Simulation summary

## Y6PdSe2S3 (space group No. 12)
r²SCAN results
bulk modulus B0: 84 GPa

## SrLaCuSe2S (space group No. 63)
r²SCAN+rVV10 results
bulk modulus B0: 54 GPa

## Mn3TiO8 (space group No. 186)
r²SCAN+U results
bulk modulus B0: 149 GPa

## PF5 (space group P63/mmc)
r²SCAN+rVV10 results
bulk modulus B0: 15 GPa

## Mg3Rh3Sn (space group R-3m)
r²SCAN results
bulk modulus B0: 120 GPa

## ScMg3Pd4 (space group No. 123)
r²SCAN results
bulk modulus B0: 107 GPa

## Zr3TiN4 (space group No. 221)
r²SCAN results
bulk modulus B0: 262 GPa

## Sc5Co4Ni (space group No. 123)
r²SCAN results
bulk modulus B0: 103 GPa